At the r2SCAN+rVV10 level, wurtzite GaN doped with 33.3% La on the cation sites ((0001) film, ε_xx = ε_yy = -2%, single SQS cell (Ga32La16N48), single ferroelectric domain) (remark: functionals disagree widely) shows a clamped-ion e33 of -1.08 C m⁻² and an internal-strain contribution to the piezoelectric constant e33 of 1.33 C m⁻².
According to TASK, Ta2Si (space group I4/mcm) (remark: not checked against measurements) has a spin-summed Fermi surface area of 19.2 Å⁻², an average carrier speed at the Fermi level of 4.87 ×10⁵ m/s and a density of states at the Fermi level of 0.453 states/(eV atom).
According to harmonic transition-state theory on RPBE//rev-vdW-DF2, the reaction Ti(N(CH3)2)Cp(NH)* → TiCp(NH)* + N(CH3)2* on N/Ti-terminated TiN(100) has a log10 of the rate constant of the forward reaction in s⁻¹ at 200 °C of -3.8, a log10 of the rate constant of the forward reaction in s⁻¹ at 300 °C of -0.8, a log10 of the rate constant of the forward reaction in s⁻¹ at 400 °C of 1.4 and a base-10 logarithm of the per-site reverse rate constant in s⁻¹ at 300 °C and unit coverages of 3.9.
According to LAK + defect scattering theory, interstitial Ti in Ti5Si3 (space group P63/mcm) (having pushed one Si off its site) (remark: not checked against measurements; only the initial slope, as a whole at.% may add far less; less reliable, as a host atom has left its site) has a Δρ_0,avg/c in the dilute limit of 121 μΩ cm per at.%.
According to r2SCAN on HSE06 geometries, the Cl(O)–V(O) pair in monoclinic ZrO2 (charge -2, spin 1/2, on the O site with 4 Zr at a mean 2.21 Å and the O site with 3 Zr at a mean 2.09 Å, about C1 symmetry, nucleus: Zr with 6 O at 2.08 to 2.28 Å, 3.28 Å from the atom with the most spin) (remark: not checked against measurements) has a C_Q(⁹¹Zr) of 19.2 MHz.
According to r2SCAN with semicore states, an O atom (bonded to 2 Ga and 2 Zn at 1.89 to 2.04 Å) in amorphous In-Ga-Zn oxide (In:Ga:Zn = 1:3:2) (defect-free, quenched sample 7) (remark: such values missed their lab check; a learned potential made the glass) has a ¹⁷O NMR quadrupolar coupling parameter C_Q of 2.44 MHz.
According to r2SCAN+rVV10, the reaction SiH4(g) → SiH3* + H* (dissociative adsorption; SiH3 goes to the P atom and H to the In atom) at two bonded surface atoms (bare In and bare P) on bare InP (110) surface (periodic cell with a 1.47 nm² cross section) (remark: charges from the smooth valence density) has a total Bader charge of the atoms that came from the gas (at the transition state) of -0.03 e and a total Bader charge of the atoms that came from the gas (with the products adsorbed) of 0.21 e.
According to LAK with a full core hole on r2SCAN geometries, an O atom (neighbours Ga at 1.88 Å (which has 4 O), Zn at 2.04 Å (4 O), In at 2.11 Å (5 O), Zn at 2.37 Å (4 O); 2.05 Å from the defect) at an O vacancy (charge +2; the missing O was bonded to 2 In and 2 Zn; nearest metals Zn at 2.1 Å, In at 2.3 Å, In at 2.4 Å, Zn at 2.6 Å and Ga at 3.2 Å) in InGaZnO4 (amorphous) (broadening width 1 eV, energies corrected to reproduce the experimental peak in ZnO) (remark: not checked against measurements; a learned potential made the glass) has a peak absorption cross section at the oxygen K edge (1st peak out of 2) of 1.03 Mb and a σ_peak (O K-edge, 2nd of 2 peaks) of 0.70 Mb.